Simulation summary

[r2SCAN meta-GGA] orthorhombic Zn₂AlSiPSe₄ in C222₁: shear modulus = 32 GPa, Young's modulus = 81 GPa
[r2SCAN meta-GGA] hexagonal Ta₂Si₂N₅ in P6₃/mmc: shear modulus = 85 GPa, Young's modulus = 206 GPa
[r2SCAN meta-GGA] trigonal MnPd₁₂Au₈In₃ in P3m1: shear modulus = 33 GPa, Young's modulus = 93 GPa
[r2SCAN meta-GGA] trigonal Ru₂Pd in P-3m1: shear modulus = 108 GPa, Young's modulus = 285 GPa
[r2SCAN meta-GGA] tetragonal HgZn₂BeTe₄ in I-42m: shear modulus = 25 GPa, Young's modulus = 64 GPa
[r2SCAN+rVV10] hexagonal Rb₃Ni₃In₅ in P-6m2: shear modulus = 8 GPa, Young's modulus = 20 GPa
[r2SCAN+U+rVV10] tetragonal PbMoSbO₄ in P4₂/m: shear modulus = 15 GPa, Young's modulus = 43 GPa
[r2SCAN meta-GGA] rhombohedral Sr₄Zr₂GeSiO₁₂ in R-3: shear modulus = 105 GPa, Young's modulus = 266 GPa
[r2SCAN meta-GGA] tetragonal Ca₄Tc₅O₂₀ in I4₁/a: shear modulus = 20 GPa, Young's modulus = 52 GPa
[DFT-LDA] CuAu3Al2 in Pmn21: shear modulus = 39 GPa, Young's modulus = 110 GPa
[r2SCAN meta-GGA] monoclinic Ba₂PbUO₆ in P2₁/c: shear modulus = 36 GPa, Young's modulus = 97 GPa
[r2SCAN meta-GGA] triclinic Mo₇TeO₂₄ in P1: shear modulus = 54 GPa, Young's modulus = 119 GPa
[DFT (PBEsol)] cubic ThMo₂ in Fd-3m: shear modulus = 27 GPa, Young's modulus = 77 GPa
[r2SCAN meta-GGA] YThCo10 in Cmmm: shear modulus = 48 GPa, Young's modulus = 130 GPa
[r2SCAN meta-GGA] Fe2Al5 in P63/mmc: shear modulus = 89 GPa, Young's modulus = 214 GPa
[r2SCAN+U] NiAlO(AsO4) in C2/c: shear modulus = 85 GPa, Young's modulus = 212 GPa
[r2SCAN meta-GGA] TiAl2Si in I4/mmm: shear modulus = 93 GPa, Young's modulus = 224 GPa
[r2SCAN+U] Al2VO4 in Pnma: shear modulus = 90 GPa, Young's modulus = 228 GPa
[r2SCAN+rVV10] rhombohedral InCrNbO₇ in R-3: shear modulus = 31 GPa, Young's modulus = 77 GPa
[r2SCAN meta-GGA] Ce2ThO6 in Immm: shear modulus = 82 GPa, Young's modulus = 215 GPa
[r2SCAN+rVV10] monoclinic GdVAs₃₀Te₁₆Se₃₂ in Cm: shear modulus = 19 GPa, Young's modulus = 46 GPa
[r2SCAN meta-GGA] tetragonal yttrium tetraboride in P4/mbm: shear modulus = 149 GPa, Young's modulus = 352 GPa; vs experiment: Young's modulus = 350 GPa
[DFT (PBEsol)] tetragonal CaYNiGa₃ in P-4m2: shear modulus = 41 GPa, Young's modulus = 104 GPa
[r2SCAN meta-GGA] orthorhombic LaCu₅Sn in Pnma: shear modulus = 47 GPa, Young's modulus = 123 GPa